- PdSi [#62], MnP-type, b < a < c, uniaxial tension along [001], all other stress components relaxed: GGA-PBEsol true stress at 15% tensile strain 11.6 GPa, true stress at 17.5% tensile strain 11.4 GPa, true stress at 20% tensile strain 9.73 GPa
- W [Im-3m], ordered alloy with V on 1 of 16 W sites, neutral W15V cell of symmetry Pm-3m, in tension along [100], other stresses relaxed: RPBE true stress at 15% tensile strain 28.0 GPa, true stress at 17.5% tensile strain 28.0 GPa, true stress at 20% tensile strain 26.0 GPa
- VSi₂ [#180], C40-type structure, tensile axis [0001], uniaxial stress state: r²SCAN (remark: run without spin, though a magnetic state lies lower at the highest stress) true stress at 1% tensile strain 4.22 GPa, true stress at 2.5% tensile strain 9.97 GPa, true stress at 5% tensile strain 18.1 GPa, true stress at 7.5% tensile strain 24.5 GPa, true stress at 10% tensile strain 29.6 GPa, true stress at 12.5% tensile strain 33.4 GPa
- NbSi₂ [#180], C40-type structure, tensile axis [21̄1̄0], uniaxial stress state: r²SCAN true stress at 1% tensile strain 3.32 GPa, true stress at 2.5% tensile strain 7.89 GPa, true stress at 5% tensile strain 14.5 GPa, true stress at 7.5% tensile strain 19.7 GPa, true stress at 10% tensile strain 23.7 GPa, true stress at 12.5% tensile strain 26.5 GPa
- GaN [#216], under [111] uniaxial tensile stress: r²SCAN true stress at 13.6% tensile strain 34.6 GPa, true stress at 15% tensile strain 34.1 GPa, true stress at 17.5% tensile strain 28.2 GPa
- Ge [#227], ordered alloy with Sb on 1 of 16 Ge sites, charge-neutral Ge₁₅Sb cell with R3m symmetry, under [111] uniaxial tensile stress, remaining stresses zero: GGA-PBEsol true stress at 1% tensile strain 0.68 GPa, true stress at 2.5% tensile strain 2.14 GPa, true stress at 5% tensile strain 4.59 GPa, true stress at 7.5% tensile strain 6.88 GPa, true stress at 10% tensile strain 8.46 GPa, true stress at 12.5% tensile strain 9.91 GPa
- TiSi2 [Cmcm], C49 structure, axes a < c < b, in tension along [010], other stresses relaxed: r²SCAN true stress at 15% tensile strain 17.7 GPa, true stress at 17.5% tensile strain 19.5 GPa, true stress at 20% tensile strain 21.0 GPa, true stress at 22.5% tensile strain 21.8 GPa, true stress at 23.8% tensile strain 22.0 GPa, true stress at 25% tensile strain 21.8 GPa
- Ru [#194], ordered alloy with Ag on 1 of 16 Ru sites, charge-neutral Ru₁₅Ag cell with P6̄m2 symmetry, under [0001] uniaxial tensile stress, remaining stresses zero: RPBE true stress at 1% tensile strain 4.44 GPa, true stress at 2.5% tensile strain 10.5 GPa, true stress at 5% tensile strain 19.2 GPa, true stress at 7.5% tensile strain 25.1 GPa, true stress at 10% tensile strain 27.5 GPa, true stress at 12.5% tensile strain 28.3 GPa
- Co [#194], pulled along [0001] under a steady isostatic pressure of 8 GPa, otherwise free to deform, stress and strain zeroed after pressurization: r²SCAN (remark: past the first instability in PBEsol) true stress at 27.5% tensile strain 45.3 GPa, true stress at 30% tensile strain 46.2 GPa, true stress at 32.5% tensile strain 46.5 GPa, true stress at 35% tensile strain 46.4 GPa, true stress at 37.5% tensile strain 46.0 GPa, true stress at 40% tensile strain 45.2 GPa
- RuSi [#221], uniaxial strain ⊥ (110), zero transverse strain: GGA-PBEsol (remark: past the first instability in r2SCAN) true stress at 9% tensile strain 27.3 GPa, true stress at 12% tensile strain 32.3 GPa, true stress at 15% tensile strain 35.6 GPa, true stress at 18% tensile strain 37.5 GPa, true stress at 21% tensile strain 38.3 GPa, true stress at 24% tensile strain 38.4 GPa
- BaZrO₃ [#221], cubic perovskite structure, stretched along [111] with the remaining stresses relaxed to zero: r²SCAN true stress at 1% tensile strain 2.27 GPa, true stress at 2.5% tensile strain 5.53 GPa, true stress at 5% tensile strain 10.7 GPa
- TiAl₃ [#139], tI8 D0₂₂, stretched along [001] under uniaxial stress: GGA-PBEsol true stress at 1% tensile strain 2.07 GPa, true stress at 2.5% tensile strain 5.09 GPa, true stress at 5% tensile strain 9.72 GPa, true stress at 7.5% tensile strain 13.7 GPa, true stress at 10% tensile strain 17.1 GPa, true stress at 12.5% tensile strain 19.8 GPa
- Cu [#225], ordered alloy with Os on 1 of 16 Cu sites, charge-neutral Cu₁₅Os supercell (Im-3m) under uniaxial tensile stress along [110]: RPBE true stress at 8.8% tensile strain 4.15 GPa, true stress at 10% tensile strain 3.58 GPa
- ZnO [#186], B4 structure, stretched in the [21̄1̄0] direction, other stresses relaxed to a constant 2 GPa hydrostatic tension, stress and strain as increments from the hydrostatic state: GGA-PBEsol true stress at 1% tensile strain 1.19 GPa, true stress at 2.5% tensile strain 2.94 GPa, true stress at 5% tensile strain 5.86 GPa, true stress at 7.5% tensile strain 8.61 GPa, true stress at 10% tensile strain 11.3 GPa, true stress at 12.5% tensile strain 13.7 GPa
- HfSi₂ [#63], C49 structure with c < a < b, stretched along [001], all other stresses fully relaxed: r²SCAN (remark: past the first instability in r2SCAN) true stress at 26.2% tensile strain 28.1 GPa
- Mo₂C [#60], uniaxial tension along [010] in the ζ-Fe₂N-type cell (a < c < b), remaining stress components fully relaxed: RPBE true stress at 1% tensile strain 3.56 GPa, true stress at 2.5% tensile strain 8.58 GPa, true stress at 5% tensile strain 15.9 GPa, true stress at 7.5% tensile strain 22.0 GPa, true stress at 10% tensile strain 26.8 GPa